Simulation summary

At the r2SCAN level, Ti<sub>4</sub>Ta<sub>7</sub>Mn (P4<sub>2</sub>/mmc) shows a shear modulus G of 33 GPa and a Young modulus of 92 GPa.
At the r²SCAN+rVV10 level, Sr<sub>2</sub>Zn<sub>4</sub>Mn<sub>2</sub>As<sub>2</sub>Te<sub>5</sub> (I-4m2) shows a shear modulus G of 15 GPa and a Young modulus of 41 GPa.